Compound & Space group & Functional & Remark & Formation energy referenced to the Pc phases of Li2ZnGeSe4 and Na2ZnGeSe4 [meV atom⁻¹] \\
\hline
ordered Na0.5Li1.5ZnGeSe4 & P1 & DFT (PBEsol) & doubtful: the cell and its end members may not have kept one structure & 4.770 \\